Calculated properties

MnOF2 (space group #123) was studied in PET-OMat-S (machine-learned potential), where its mean atomic volume equals 14.1 A^3/atom.
Cd3Hg3S4Se2 (space group #1) (SL with (m, n) = (2, 2)) was studied in DFT-PBEsol, where its mean atomic volume equals 26.3 A^3/atom.
HfZrIn6 (space group P4/nmm) (2 + 2 superlattice) was studied in DFT-PBEsol, where its mean atomic volume equals 21.5 A^3/atom.
HfZrTiRuN4 (space group Pm) (2 + 2 superlattice) was studied in PET-MAD-S 1.6 (machine-learned potential), where its mean atomic volume equals 10.7 A^3/atom.
CoPdB2 (space group #26) (SL with (m, n) = (1, 1)) was studied in hybrid DFT (HSE06), where its mean atomic volume equals 9.0 A^3/atom.
lithium borocarbide (space group #194) was studied in DFT (r2SCAN), where its mean atomic volume equals 7.6 A^3/atom.
Within EAM (force field), ZrTiTa2Co2 (space group #65) (SL with (m, n) = (1, 1)) is found to have a mean atomic volume of 16.3 A^3/atom.
Within MACE-MPA-0 (machine-learned potential), Ca4CdSnPb (space group #166) (SL with (m, n) = (2, 2)) is found to have a mean atomic volume of 31.9 A^3/atom.
Within DFT-PBEsol, ordered Ta0.5Nb0.5Pd (space group #49) (SL with (m, n) = (2, 2)) is found to have a mean atomic volume of 16.1 A^3/atom.
Within PET-OMAD-S (machine-learned potential), Zr2Cu2SiGeP2 (space group #115) (SL with (m, n) = (1, 1)) is found to have a mean atomic volume of 15.0 A^3/atom.
barium carbide (space group #12) was studied in DFT-PBEsol, where its mean atomic volume equals 22.5 A^3/atom.
Within DFT (LDA), CuIn2AsS2 (space group #119) is found to have a mean atomic volume of 22.8 A^3/atom.